DFT results

[r2SCAN] Ga2Al3Sb5 in Imm2, neutral Al-on-Ga antisite, 30-atom cell: avg. 1NN radial relaxation around the defect (+ outward, − inward) = 0.011 angstrom, largest displacement magnitude among host-lattice atoms = 0.013 angstrom
[PBE] rhombohedral CoPd in R-3m, no. 166, neutral Co vacancy, 32-atom host supercell: avg. 1NN radial relaxation around the defect (+ outward, − inward) = 0.018 angstrom, largest displacement magnitude among host-lattice atoms = 0.090 angstrom
[PBE] tetragonal Zr3N4 (zirconium(IV) nitride) in I41/amd, no. 141, neutral N vacancy, 28-atom host supercell: avg. 1NN radial relaxation around the defect (+ outward, − inward) = 0.088 angstrom, largest displacement magnitude among host-lattice atoms = 0.113 angstrom
[PBEsol] half-Heusler LuNiBi in F-43m, neutral Bi vacancy, 24-atom cell: avg. 1NN radial relaxation around the defect (+ outward, − inward) = 0.107 angstrom, largest displacement magnitude among host-lattice atoms = 0.107 angstrom
[rVV10] CdI2-type iron(II) iodide, neutral Fe vacancy, 27-atom host supercell: avg. 1NN radial relaxation around the defect (+ outward, − inward) = 0.042 angstrom, largest displacement magnitude among host-lattice atoms = 0.186 angstrom
[PBE+D3(BJ)] Bi3Sb3Te4Se2 in P3m1, neutral Sb vacancy (site 1 of 3), 36-atom cell: avg. 1NN radial relaxation around the defect (+ outward, − inward) = 0.082 angstrom, largest displacement magnitude among host-lattice atoms = 0.220 angstrom
[r2SCAN] monoclinic Al6As5GaSb2 in Cm, no. 8, neutral As-on-Sb antisite (site 2 of 2), 42-atom host supercell: avg. 1NN radial relaxation around the defect (+ outward, − inward) = -0.149 angstrom, largest displacement magnitude among host-lattice atoms = 0.152 angstrom
[PBEsol] MoIr3 in Pm-3m, neutral Ir vacancy, 32-atom cell: avg. 1NN radial relaxation around the defect (+ outward, − inward) = -0.040 angstrom, largest displacement magnitude among host-lattice atoms = 0.117 angstrom